With HSE06 ΔSCF on r2SCAN+rVV10 geometries, we obtain for an F atom (bonded to S, and to Zr of the surface) of intact adsorbed SF6 on hydroxylated monoclinic ZrO₂ (1̄11) facet with 4.5 μ-OH groups per nm² (surface concentration Γ = 0.75 nm⁻²) (remark: its lab check passed, but had no case like this; less sure, as electrons probably drifted into a level that the hole pulls down) a F 1s core ionization energy (relative to the vacuum level of the surface with no adsorbate, calibrated using one experimental peak) of 693.79 eV.
Calculations on an additional cobalt atom in the amorphous HfAl₂O₅ matrix (charge state q = +1, electron chemical potential at midgap, average over the cells' most stable sites) with PBEsol on r2SCAN geometries (remark: not checked against measurements; a learned potential made the glass) yield an insertion energy relative to bulk Co of 1.63 eV and a solution energy referenced to the isolated Co atom of -4.19 eV.
Calculations on Ga adatom on bare TiN(111), Ti-terminated with r2SCAN+rVV10 (remark: this method missed its lab check on metal adatoms; the slab's magnetism may be an artefact) yield a ΔE_ads from the free atom (negative = exothermic) of -3.575 eV.
With PBEsol, we obtain for the band of the Si-O stretch of OH bonded to Si (mixed with the bend of OH bonded to Si; motion of the slab's own bonds; the higher in wavenumber of 2 such; 2 modes per cell) at the reacting site after the step O-H* + Hf(MeCp)2Me(OMe) → O-Hf(MeCp)2Me* + MeOH on α-cristobalite SiO2(101) with 4.9 single silanols per nm² (1.6 nm² cell) (remark: the product may have lower forms) an average length of the stretching bonds of 1.632 Å.
Calculations on a vacant W site in tungsten silicide in I4/mmm, #139 with RPBE (remark: the same calculation in r2SCAN missed its lab check on diffusion in compounds; may not be converged with the cell's size) yield a Q⊥c (formation plus migration), stoichiometric crystal at 300 °C of 7.40 eV and a c-axis diffusion activation energy Q, E_f + Em, stoichiometric composition at 300 °C of 8.80 eV.
With RPBE, we obtain for zinc monosulfide in P6₃mc, #186 (wurtzite phase, under pure shear stress on the (0001) plane in the [11̄00] direction) a true stress in shear at 21% strain of 4.74 GPa, a true stress in shear at 24.5% strain of 5.17 GPa, a true stress in shear at 28% strain of 5.45 GPa, a true stress in shear at 29.9% strain of 5.50 GPa, a true stress in shear at 31.5% strain of 5.47 GPa and a true stress in shear at 32.4% strain of 5.41 GPa.
Calculations on the gas-phase oxidative addition RhCp + HF → RhHCpF with transition-state theory with Eckart tunneling on r2SCAN-D4//ωB97X-D3(BJ) (remark: the same calculation in ωB97M-V missed its lab check on rates; needs a change of spin, so may be far slower; may be far slower at low pressure) yield a common logarithm of the limiting high-pressure second-order rate constant in cm³/(molecule·s) at 100 °C via the singlet pathway of -10.7, a common logarithm of the limiting high-pressure second-order rate constant in cm³/(molecule·s) at 200 °C via the singlet pathway of -11.1, a common logarithm of the limiting high-pressure second-order rate constant in cm³/(molecule·s) at 300 °C via the singlet pathway of -11.3 and a common logarithm of the limiting high-pressure second-order rate constant in cm³/(molecule·s) at 400 °C via the singlet pathway of -11.5.
With HSE06 on r2SCAN geometries, we obtain for a Ga atom (bonded to 4 O; 3.87 Å from the defect) at interstitial H (charge -1; as H on metal; nearest metals Ga at 1.7 Å, Ga at 1.8 Å, Ga at 2.7 Å, Ga at 2.9 Å and Zn at 3.2 Å) in amorphous oxide with a metal composition of In:Ga:Zn = 1:4:1 (remark: such values missed their lab check; a learned potential made the glass; usually not the lowest form at this charge) a C_Q(⁷¹Ga) of -9.0 MHz.
Calculations on Pb-substituted 3C-SiC (F-43m) at a doping level of 1.5×10²¹ atoms/cm³ (3.12% of C lattice positions) (non-SOC calculation, ordered array of neutral impurities, host at its undoped r2SCAN lattice constants) with r2SCAN (remark: not checked against measurements) yield a doped-to-undoped conduction band velocity ratio at the filling level for one electron per dopant, corrected for supercell band folding of 1.02, a spectral weight of the unfolded conduction band at the level corresponding to one electron per dopant of 78 %, a proportion of conduction-band wavefunction weight on Pb sites at EF assuming one electron per dopant of 5.6 % and a fraction of the conduction band on the replaced host atom prior to doping, at the filling level for one electron per dopant of 0.9 %.
Calculations on a Ga atom (bonded to 4 O; to 5 O without the defect; 2.88 Å from the defect) at an O vacancy holding two H (charge +2; as one H on metal and a hydroxyl; the missing O was bonded to 3 Ga; nearest metals Ga at 1.7 Å, Ga at 2.1 Å, Ga at 2.9 Å, Ga at 3.3 Å and Ga at 3.4 Å) in amorphous Ga2O3 with r2SCAN (remark: not checked against measurements; a learned potential made the glass; without the cell's charged background, about 0.2 eV higher per unit of positive charge; with the core hole its sign may differ) yield an initial-state ΔBE(Ga 1s) vs. the Ga mean in the defect-free film of 0.66 eV and a ΔEB(Ga 1s, initial state) with respect to the same site in the defect-free cell of 0.40 eV.
Calculations on the gas-phase reaction of Ti(N(CH₃)₂)4 with SiH₂Cl₂ to form Ti(N(CH₃)₂)3(SiHCl₂) and HN(CH₃)₂ with r2SCAN-D4//ωB97X-D3(BJ) (remark: not checked against measurements; part of the path wasn't followed, so the barrier may be higher) yield a H(TS) − ΣH(isolated starting reactants) at 298 K for step 2 of 2 on the singlet path of 77.0 kJ/mol.
Calculations on substitutional Zn on the La site in hexagonal lanthanum sesquioxide (charge 0, spin 1/2, about Cs symmetry, nucleus: O with 1 Zn at 2.01 Å and 3 La at 2.43 to 2.53 Å, 3.11 Å from the atom with the most spin, mean of 2 alike) with PBEsol on HSE06 geometries (remark: a lower, rearranged state exists) yield an isotropic ¹⁷O HFCC of -2.55 MHz, an electron–nuclear dipolar coupling constant T for ¹⁷O (A∥ = A_iso + 2T) of -9.15 MHz, an electric quadrupole interaction constant eQV_zz/h of O-17 of -2.66 MHz and a Voronoi atomic spin population ρ of 0.059 electrons.